Compound	Symmetry	System	Theory	Remark	Result
gaseous OsF	-	name: osmium monofluoride	binary-encounter-Bethe (BEB) theory on Hartree-Fock orbitals with an ωB97M-V threshold	not checked against measurements; its ionization threshold is unsure; Hartree-Fock's electronic state may differ from DFT's	peak total electron-impact ionisation cross-section 6.31 Å²; incident electron energy at maximum ionization cross section 80 eV
ZrO2(-111) (monoclinic, clean surface)	-	ordered monolayer of the phosphonic acid C10H6F17O3P (R-PO(OH)2 → RPO3H* + H*, R = 1H,1H,2H,2H-perfluorodecyl, H* on a surface anion), packing density 3.38 molecules/nm², 3 per supercell	rev-vdW-DF2	this kind of calculation missed its lab check; protons moved, so the layer isn't quite the equation's product	adlayer thickness from the outermost atom of the uncoated surface to that of the adsorbates, disregarding hydrogen 13.9 Å
amorphous In-Ga-Zn oxide (In:Ga:Zn = 2:1:2)	-	O atom (bonded to 2 In and 1 Ga; 2.68 Å from the defect) at an O vacancy holding one H (charge -1; as H on metal; the missing O was bonded to 3 In and 1 Ga; nearest metals Ga at 1.6 Å, In at 2.2 Å, In at 2.4 Å, In at 2.5 Å and Ga at 3.4 Å)	r²SCAN	such values missed their lab check; a learned potential made the glass; the structure isn't a minimum in HSE06; it may ionize in a larger cell; metals trap two of the electrons, and in HSE06 such forms are almost never as stable as charge +1	¹⁷O NMR quadrupolar coupling parameter C_Q 5.41 MHz; electric-field-gradient (EFG) asymmetry η 0.29
cubic Cu2ZrIn	Fm-3m	cell and coordinates from the r²SCAN meta-GGA	HSE	-	⟨v_F⟩ 8.37 ×10⁵ m/s